Simulation summary

When RuCo4Ni (P3m1) is calculated with DFT (r2SCAN), the density of states N(E) averaged over approximately E_F ± 0.2 eV is 0.896 states/eV per atom, the spin polarization ratio near the Fermi energy is -37.62 % and the maximum local spin moment is 1.939 μB. When La3Ru2Zn4 (C2/m) is calculated with DFT (LDA), the density of states N(E) averaged over approximately E_F ± 0.2 eV is 0.580 states/eV per atom. We ran DFT-PBEsol on Ti3Nb (Pmmn) (sheared by +2.25% between the [100] and [010] axes) and found that its density of states N(E) averaged over approximately E_F ± 0.2 eV is 1.295 states/eV per atom, its strain energy E_s is 0.724 meV/atom and its σ_shear is 0.611 GPa. When Al2Ga2N3As (P3m1) is calculated with hybrid DFT (HSE06), the density of states N(E) averaged over approximately E_F ± 0.2 eV is 0.070 states/eV per atom. We ran DFT-PBEsol on Fe5Ga2Si (I4/mmm) (biaxially strained by +1.5% in the (001) plane) and found that its density of states N(E) averaged over approximately E_F ± 0.2 eV is 0.762 states/eV per atom, its spin polarization ratio near the Fermi energy is 47.55 %, its maximum local spin moment is 2.149 μB, its E_MAE (easy axis > 0) is 0.045 meV/atom, its E_MCA/V (easy axis positive) is 0.655 MJ/m³ and its atomic orbital magnetic moment (most magnetic element) is 0.001 μB. We ran hybrid DFT (HSE06) on GaNi2Al (Fm-3m) and found that its density of states N(E) averaged over approximately E_F ± 0.2 eV is 0.296 states/eV per atom and its average electron speed at the Fermi level is 10.29 10⁵ m/s. When Ca3AlNSb2 (Immm) is calculated with MS1, the density of states N(E) averaged over approximately E_F ± 0.2 eV is 0.123 states/eV per atom. We ran DFT-PBEsol on L21 MnCo2Al (biaxially strained by -1.5% in the (001) plane) and found that its density of states N(E) averaged over approximately E_F ± 0.2 eV is 0.525 states/eV per atom, its average electron speed at the Fermi level is 1.537 10⁵ m/s, its spin polarization ratio near the Fermi energy is 85.66 %, its maximum local spin moment is 2.580 μB, its E_MAE (easy axis > 0) is 0.029 meV/atom and its E_MCA/V (easy axis positive) is 0.423 MJ/m³.